Formula  Theory  Result
sample 1 of the contact of amorphous Ti$_{0.50}$(Si,Ge)0.50 on Si$_{0.5}$Ge$_{0.5}$ with Ge replaced by Ga at plane 4, site 4 (2 Ge and 2 Si neighbours)  r²SCAN (VASP, unrelaxed, k points: 4)  energy change on segregation from the bulk -0.37 eV; electron Schottky barrier shift Δφ$_{Bn}$ 0.796 eV
a-Ti$_{0.33}$Si$_{0.67}$/Si (contact sample 3, dopant: P_Si, plane 3, site 1, NN: 4 Si)  HSE06+SOC  energy change on segregation from the bulk -0.64 eV; electron Schottky barrier shift Δφ$_{Bn}$ -0.791 eV
P-for-Si substitution in layer 3 of a-Ti$_{0.62}$(Si,Ge)0.38/Si$_{0.5}$Ge$_{0.5}$ interface sample 2 (site 1, NN: 1 Ge + 3 Si)  r²SCAN (VASP, unrelaxed, k points: 4)  energy change on segregation from the bulk -0.62 eV; electron Schottky barrier shift Δφ$_{Bn}$ -0.512 eV
substitutional As on Si site 1 (1 Ti and 3 Si neighbors) in the film of the amorphous Ti$_{0.50}$Si$_{0.50}$/Si contact (sample 10)  HSE06+SOC  energy change on segregation from the bulk -0.97 eV; electron Schottky barrier shift Δφ$_{Bn}$ -0.08 eV
a-Ti$_{0.50}$Si$_{0.50}$/Si (contact sample 26, dopant: B_Si, plane 4, site 2, NN: 4 Si)  r²SCAN (our DFT code, unrelaxed, k points: 4)  energy change on segregation from the bulk -0.69 eV; electron Schottky barrier shift Δφ$_{Bn}$ 0.584 eV
As for Si in plane 4 (site 1, with 2 Ge and 2 Si as neighbours) at a contact of amorphous Ti0.50(Si,Ge)0.50 on Si0.5Ge0.5, wide sample 3  HSE06+SOC  energy change on segregation from the bulk -0.83 eV; electron Schottky barrier shift Δφ$_{Bn}$ -0.327 eV
a-Co$_{0.50}$Si$_{0.50}$/Si (contact sample 2, dopant: P_Si, plane 2, site 2, NN: 4 Si)  HSE06+SOC  energy change on segregation from the bulk -1.23 eV; electron Schottky barrier shift Δφ$_{Bn}$ -0.450 eV
Se for Si in plane 4 (site 3, with 2 Ge and 2 Si as neighbours) at a contact of amorphous Ti0.50(Si,Ge)0.50 on Si0.5Ge0.5, wide sample 3  HSE06 (VASP, unrelaxed)  energy change on segregation from the bulk -1.26 eV; electron Schottky barrier shift Δφ$_{Bn}$ -0.621 eV
Al_Ge on the film side of the a-Ti$_{0.62}$(Si,Ge)0.38/Si$_{0.5}$Ge$_{0.5}$ interface (site 6, coordinated by 7 Ti and 2 Si, sample 4)  HSE06 (VASP, unrelaxed, k points: 2)  energy change on segregation from the bulk -0.23 eV; electron Schottky barrier shift Δφ$_{Bn}$ 0.000 eV
sample 22 of the contact of amorphous Ti$_{0.50}$(Si,Ge)0.50 on Si$_{0.5}$Ge$_{0.5}$ with Ge replaced by Sb at plane 5, site 3 (2 Ge and 2 Si neighbours)  r²SCAN (VASP, relaxed, k points: 4, spin orbit: False)  energy change on segregation from the bulk -0.34 eV; electron Schottky barrier shift Δφ$_{Bn}$ -0.833 eV; ΔV (doped − undoped) 6.52 Å³
Si-site Ga at the junction of amorphous Ti$_{0.50}$Si$_{0.50}$ with Si (sample no. 23, layer 1, site no. 1, local environment: 1 Ti, 4 Si)  HSE06 (VASP, unrelaxed)  energy change on segregation from the bulk -1.10 eV; electron Schottky barrier shift Δφ$_{Bn}$ 0.238 eV
tin interstitial at site 2 (3 Ti and 6 Si neighbours) in an amorphous Ti$_{0.50}$Si$_{0.50}$ contact layer on silicon (sample 1)  r²SCAN (our DFT code, unrelaxed, spin orbit: False)  energy change on segregation from the bulk 5.59 eV; electron Schottky barrier shift Δφ$_{Bn}$ -0.026 eV
In for Ge in the film (site 11, with 4 Ti, 2 Ge and 1 Si as neighbours) at a contact of amorphous Ti0.50(Si,Ge)0.50 on Si0.5Ge0.5, wide sample 4  HSE06+SOC  energy change on segregation from the bulk -1.01 eV; electron Schottky barrier shift Δφ$_{Bn}$ 0.02 eV